Compound, Space group, System, Functional, Remark, Result
ordered PbHf0.5Zr0.5O3, P4/mmm, -, DFT (PBE), -, theoretical density 8.933 g/cm^3; average nearest-neighbor distance ⟨dNN⟩ 2.252 Å; a 5.898 Å; lattice constant c 4.169 Å; avg. NN distance at the Pb site (12 neighbors) 2.949 Å
LiSr3IrO6, R-3c, +0.5% biaxial strain in the (0001) plane, CHGNet 0.3.0 (machine-learned potential), -, volume 14.1 A^3/atom
Co3Ag2Cu, P3m1, -, DFT (PBEsol), -, DOS near EF (about ±0.4 eV) 0.822 states/eV per atom; spin polarization around the Fermi energy -60.96 %; max. atomic spin moment ms 1.824 Bohr magnetons
ordered Na0.5Li0.5Cl0.5Br0.5, R3m, -0.75% uniaxial strain along [0001], DFT (PBE), without LO-TO splitting, ω_max(Γ) 289 1/cm
TaNb2Se6, C2/m, +1.5% biaxial strain in the (001) plane, PBE+D3(BJ), -, a 18.16 Å; b-axis length 3.481 Å; lattice constant c 6.068 Å; theoretical density 7.276 g/cm^3; average nearest-neighbor distance ⟨dNN⟩ 2.580 Å; shortest bond length from Nb to its first coordination sphere 2.565 Å
Sb, P4/mmm, -, DFT (PBE), -, DOS near EF (about ±0.4 eV) 0.501 states/eV per atom
In2BAlN4, I-4, -, PW91, -, volume 11.6 A^3/atom
ZrSnS2Se2, P3m1, -, LAK, doubtful: it includes the strain energy of another functional's geometry, enthalpy of formation -1.03 eV per atom
ordered GaSe0.625S0.375, P3m1, -, PBE+D3(BJ), -, hole conductivity effective mass (directional harmonic mean) 0.286 m_0
ordered Mo0.5W0.5O3, P4mm, +1.5% uniaxial strain along [100], DFT (PBEsol), -, volume 14.0 A^3/atom
Sn2CO2, I-4m2, -, MACE-MPA-0+D3(BJ) (machine-learned potential), -, volume 14.8 A^3/atom
In2GaP2As, Imm2, -0.75% biaxial strain in the (001) plane, DFT (PBE), -, a 4.117 Å; b-axis length 4.134 Å; lattice constant c 17.84 Å; theoretical density 4.772 g/cm^3; average nearest-neighbor distance ⟨dNN⟩ 2.510 Å; shortest bond length from In to its first coordination sphere 2.562 Å